Computed values

Crystal	Symmetry	System	Method	Remark	Result
monoclinic hafnia	P21/c	tin-tin pair (Sn_Hf–Sn_Hf), lowest formation energy configuration for each q	r²SCAN	not checked against measurements	lowest principal value of the force dipole tensor at defect charge q = -2, Fermi level at the top of the valence band (positive when it dilates the crystal) 14.5 eV; P_2 (principal elastic dipole components ordered P_1 ≤ P_2 ≤ P_3, positive = expansive), q = -2, E_F = E_VBM 18.3 eV; highest elastic dipole principal value for the defect with charge -2, Fermi level at the top of the valence band (expansion positive) 31.5 eV
wurtzite gallium(III) nitride	P63mc	calcium-manganese pair (Ca_Ga–Mn_Ga), lowest formation energy configuration for each q	r²SCAN	not checked against measurements	lowest principal value of the force dipole tensor at defect charge q = +1, Fermi level at the top of the valence band (positive when it dilates the crystal) 7.2 eV; P_2 (principal elastic dipole components ordered P_1 ≤ P_2 ≤ P_3, positive = expansive), q = +1, E_F = E_VBM 12.7 eV; highest elastic dipole principal value for the defect with charge +1, Fermi level at the top of the valence band (expansion positive) 15.0 eV
corundum (aluminum oxide)	-	yttrium-zirconium pair (Y_Al–Zr_Al), lowest formation energy configuration for each q	DD-r2SCAN	not checked against measurements	lowest principal value of the force dipole tensor at defect charge q = +1, Fermi level at the top of the valence band (positive when it dilates the crystal) 33.7 eV; P_2 (principal elastic dipole components ordered P_1 ≤ P_2 ≤ P_3, positive = expansive), q = +1, E_F = E_VBM 43.9 eV; highest elastic dipole principal value for the defect with charge +1, Fermi level at the top of the valence band (expansion positive) 43.9 eV
4H-silicon carbide	-	boron-gallium pair (B_Si–Ga_Si), lowest formation energy configuration for each q	r²SCAN	not checked against measurements	lowest principal value of the force dipole tensor at defect charge q = -1, Fermi level at the top of the valence band (positive when it dilates the crystal) -7.9 eV; P_2 (principal elastic dipole components ordered P_1 ≤ P_2 ≤ P_3, positive = expansive), q = -1, E_F = E_VBM -3.1 eV; highest elastic dipole principal value for the defect with charge -1, Fermi level at the top of the valence band (expansion positive) 2.0 eV